compound, case, theory, remark, result
C_Si near the 4H-SiC(1-100)/SiO2 interface, "2.8 Å past interface 1 into 4H-SiC, position bonded to 4 carbon atoms", HISS, one site in one model; not converged with the cell's size; the same calculation in HSE06 missed its lab check, effective Hubbard correlation energy U of the defect at charge -1 0.04 eV
N on O's site in amorphous InGaZnO4 (cooled at 270 K/ps), mean over sites, HSE06 (relaxed in HSE06), "a learned potential made the glass; not checked against measurements, and a related check on crystals missed", effective two-electron correlation energy (U_eff) -0.15 eV